Simulation summary

compound, symmetry, method, remark, result
triclinic V2O5·3H2O, P1, r²SCAN+rVV10, -, decomposition energy ΔEd (compound minus competing phases) 40 meV per atom
cubic Ga1 Ir1 Li1 Ta1, F-43m, r²SCAN+rVV10, -, decomposition energy ΔEd (compound minus competing phases) -101 meV per atom
Ag4Nb5MoO15F5, P1, r²SCAN+rVV10, -, decomposition energy ΔEd (compound minus competing phases) 43 meV per atom
tetragonal Al1 In1 Rh1 Zr7, P4/mmm, r2SCAN, -, decomposition energy ΔEd (compound minus competing phases) 29 meV per atom; DOS(EF) 0.66 per eV per atom
trigonal Hf9 N10 Rb1, P-3m1, r2SCAN, -, decomposition energy ΔEd (compound minus competing phases) 31 meV per atom
orthorhombic thallous tungstate (Tl2WO4), C222_1, r²SCAN+rVV10, -, decomposition energy ΔEd (compound minus competing phases) 14 meV per atom
LiAlNb2Se4Cl3, R3, optB86b-vdW, -, decomposition energy ΔEd (compound minus competing phases) 33 meV per atom
orthorhombic Au1 C8 Cs1, Pmmm, r²SCAN+rVV10, with spin-orbit coupling, decomposition energy ΔEd (compound minus competing phases) 90 meV per atom